At the a hydrogen-like model (on r2SCAN+rVV10's band mass) level, Sb_Si in ordered CdGe0.5Si0.5As2 [I-4] (remark: a hydrogen-like estimate) shows a defect's deepest level by HSE06, from the nearer band edge of 0.00 eV and a Sb's donor level below the conduction-band bottom, by HSE06 of 0.00 eV.